{"compound": "bixbyite indium(III) oxide", "space_group": "Ia-3", "system": "zinc–zirconium defect pair (Zn(In)–Zr(In)), charge +1, spin 1/2, on the In site with 6 O at a mean 2.19 Å and the In site with 6 O at a mean 2.19 Å, about C1 symmetry, nucleus: In with 6 O at 2.15 to 2.19 Å, 2.17 Å from the atom with the most spin", "method": "DD-PBE0 on HSE06 geometries", "C_Q(¹¹⁵In) [MHz]": -109, "local spin population from Voronoi analysis [electrons]": -0.009}